Calculated properties

Compound	Space group	System	Theory	Remark	Result
tetragonal Sr2Pt4AgSb3	P-4m2, #115	-3% uniaxial strain along [001]	rVV10	doubtful	density of states within about 0.2 eV of the Fermi level 0.376 states/eV per atom
BaSiO3	R-3m	+1.5% biaxial strain in the (0001) plane	rigid-ion Morse (force field)	-	energy relative to the unstrained cell 5.294 meV/atom; mean in-plane stress, positive in tension 4.431 GPa
C8H10ClN3O	P-1	-	HSE06+D3(BJ)	-	theoretical band gap 3.74 eV
monoclinic Cu4Ge2TeSSe4	Cm, #8	-3% biaxial strain in the (010) plane, other dimensions held	r2SCAN meta-GGA	-	energy relative to the unstrained cell 21.46 meV/atom; mean in-plane stress, positive in tension -5.388 GPa
rhombohedral Mg3Y4Sn	R-3m, #166	-2.4% uniaxial strain along [11-20]	r2SCAN meta-GGA	-	lattice constant c 26.22 Å; density 4.270 g/cm³; mean distance to the nearest neighbour 3.210 Å; shortest distance from Sn to its first shell of neighbours 3.236 Å; longest distance from Sn to its first shell of neighbours 3.269 Å; mean transverse strain 0.715 %
orthorhombic TaGeW2Si2	Amm2, #38	on the lattice of HfGeW2Si2	r2SCAN+SOC	-	density of states within about 0.2 eV of the Fermi level 0.522 states/eV per atom
cubic Nb2CrRu	Fm-3m, #225	-	DFT-LDA	-	volume 14.5 Å³/atom
Sr2Ag2CoO2Se2	I4/mmm	-	DFT (PBEsol)	-	volume 17.5 Å³/atom